orthorhombic Al4RhY (#63) by DFT-r2SCAN -> L* value 80, CIELAB a* 2, b* (CIELAB color) 1, metric chroma C*ab 2
monoclinic C2La4N5 (#12) by DFT-r2SCAN -> L* value 56, CIELAB a* 6, b* (CIELAB color) -2, metric chroma C*ab 6
tetragonal AgAl2Ga8 (#123) by DFT-r2SCAN -> L* value 96, CIELAB a* 0.00, b* (CIELAB color) -1, metric chroma C*ab 1
In5Te (Cm) by DFT-r2SCAN -> L* value 89, CIELAB a* -1, b* (CIELAB color) 0.00, metric chroma C*ab 1